Computed values

Within PBEsol, Fe4N (tetrairon nitride) [Cmce] is found to have a total magnetic moment per atom of 1.55 μ_B/atom. As measured, Fe4N (γ', Pm-3m) has a saturation moment per atom of 1.76 μB (low temperature).
MnVWTe6 [P3m1] was studied in r2SCAN (remark: the magnetic order is undecided), where its total magnetic moment per atom equals 0.47 μ_B/atom.